Computed values

* Ta₄NbN₅ (space group No. 187), neutral tantalum monovacancy (site 2 of 2), 40-atom supercell: PBEsol density of states within about 0.4 eV of the Fermi level 0.213 states/eV per atom
* SrBaNb₂O₆ (space group No. 225), neutral strontium self-interstitial, 30-atom supercell: PBE density of states within about 0.4 eV of the Fermi level 0.273 states/eV per atom
* CoTe2 (space group Pa-3): LDA density of states within about 0.4 eV of the Fermi level 0.722 states/eV per atom
* C₂As₂Te (space group No. 164): LDA density of states within about 0.4 eV of the Fermi level 0.242 states/eV per atom